Simulation summary

1. m-HfO2 (010) slab in vacuum (P21/c, 3 cation layers), nothing adsorbed on either face: r2SCAN+rVV10 (remark: not checked against measurements; it may have no barrier to the lower form; only metastable) surface stress along the cell's 5.09 Å edge (positive if tensile) 2.28 N/m, surface stress perpendicular to the cell's 5.09 Å edge (positive if tensile) 4.58 N/m, magnitude of the shear surface stress along the cell's 5.09 Å edge 3.07 N/m